formula; symmetry; system; functional; remark; result
VCo; Pm-3m, #221; -; GGA-PBEsol; -; "cell length a 2.856 angstrom; ρ 7.828 g/cm3; average nearest-neighbour interatomic distance 2.474 angstrom"
Mg2Zn2STe2Se; Pm, #6; -; GGA-PBEsol; -; compression modulus 50 GPa
Cu2InGaO4; P2/m, #10; -; HSE; -; calculated lowest direct band-gap energy E_dir 2.088 eV
Sc3CoNi2; P4/mmm, #123; -; SevenNet-0 (machine-learned potential); -; "VRH shear modulus G 24.27 GPa; VRH-averaged elastic modulus E 68.16 GPa; C11 148.3 GPa; C12 106.0 GPa; C13 102.4 GPa; C33 145.4 GPa"
Si3C; R3m; at 7.5 GPa; r²SCAN; doubtful: the k-mesh, or the interpolation on it, may be too coarse; "ab-plane ρ × λ 14.17 10⁻¹⁶ Ω m²; ρλ along the c-axis 18.38 10⁻¹⁶ Ω m²"
BaMg3SnN4; Cm, #8; -; HSE; -; calculated band gap 2.4 eV
Ag2ZnGa; Cmmm, #65; -; BEEF-vdW; -; "density of states within about 0.2 eV of the Fermi energy 0.309 states/eV per atom; average Fermi velocity 9.535 10⁵ m/s; VRH shear modulus G 9.98 GPa; VRH-averaged elastic modulus E 28.43 GPa; Poisson's ratio (Voigt–Reuss–Hill average) 0.424; speed of sound (longitudinal, polycrystalline) 3.026 km s⁻¹"
beta-Mg2Si; -; +2.4% strain along the [001] axis, no transverse cell relaxation; r2SCAN+rVV10; -; "strain energy 4.753 meV atom⁻¹; axial stress under uniaxial loading (tensile positive) 2.977 GPa"